Computed values

Task: estimate the transition-state theory on r2SCAN+rVV10 result for the reaction Si2Cl6 → Si2Cl5* + Cl* at a full inhibitor layer of butanethiol (bound by BuSH → C4H9* + S* + ½ H2; 2.7 per nm²) on W (110), bare (1.48 nm² slab cell, gas phase at 10 Pa) (remark: not checked against measurements; an unconfirmed saddle; with estimated vibrations).
Answer: E_a(from adsorbed state, 400 °C) in the Arrhenius rate law 1.07 eV, log10 of the attempt frequency for reaction from the adsorbed state in s⁻¹ at 400 °C 12.4, log10(k/s⁻¹) from the adsorbed state at 400 °C 4.4, log10(k_−1/s⁻¹) for the reverse step at 400 °C 7.9 and log10(forward TOF / s⁻¹) at 400 °C, without the back reaction -4.5

Q: What does transition-state theory on rev-vdW-DF2//r2SCAN+rVV10 give for the reaction O-H* + Hf(NMe2)4 → O-Hf(NMe2)3* + HNMe2 (Hf(NMe2)4 = tetrakis(dimethylamido)hafnium) at a full inhibitor layer of pivalic acid (bound by tBuCOOH + OH* → C5H9O2* + H2O; 2.8 per nm²) on amorphous SiO₂ film surface with an areal OH density of 4.1/nm² (1.45 nm² slab cell, gas phase at 10 Pa) (remark: not checked against measurements; an unconfirmed saddle; one patch of a glass that a learned potential made; the slab has a lower form; with estimated vibrations)?
A: The E_a(from adsorbed state, 250 °C) in the Arrhenius rate law is 0.78 eV, the log10(k/s⁻¹) from the adsorbed state at 250 °C is 0.2, the log10(k_−1/s⁻¹) for the reverse step at 250 °C is 11.1 and the decadic logarithm of the reaction probability per incident molecule at 250 °C is -13.1.

Task: estimate the transition-state theory on r2SCAN+rVV10 result for the reaction aniline → NHPh* + H* (by N-H scission) on H-covered Ru(0001) (1 ML, fcc sites) (1.01 nm² slab cell, gas phase at 10 Pa) (remark: this method missed its lab check on sticking probabilities).
Answer: E_a(from adsorbed state, 250 °C) in the Arrhenius rate law 1.84 eV, log10 of the attempt frequency for reaction from the adsorbed state in s⁻¹ at 250 °C 12.3, log10(k/s⁻¹) from the adsorbed state at 250 °C -5.4, log10(k_−1/s⁻¹) for the reverse step at 250 °C 12.1 and decadic logarithm of the reaction probability per incident molecule at 250 °C -15.3

Task: estimate the transition-state theory on r2SCAN+rVV10 result for the reaction [C3H4F3S]* + MoO2Cl2 → Cl* + [C3H4F3S]MoO2Cl at a full inhibitor layer of CF3C2H4SH (bound by CF3C2H4SH + NH2* → C3H4SF3* + NH3; 3.4 per nm²) on amorphous Si₃N₄ with surface densities of 4.3 NH₂ and 4.3 NH per nm² (1.16 nm² slab cell, gas phase at 10 Pa) (remark: not checked against measurements; from a constrained structure, not a true saddle; its edge-sharing tetrahedra may be unusually reactive; one patch of a glass that a learned potential made; the slab has a lower form; the true top may be higher; with estimated vibrations).
Answer: E_a(from adsorbed state, 400 °C) in the Arrhenius rate law 0.34 eV, log10 of the attempt frequency for reaction from the adsorbed state in s⁻¹ at 400 °C 12.4, log10(k/s⁻¹) from the adsorbed state at 400 °C 9.8, log10(k_−1/s⁻¹) for the reverse step at 400 °C 9.5 and decadic logarithm of the reaction probability per incident molecule at 400 °C -3.6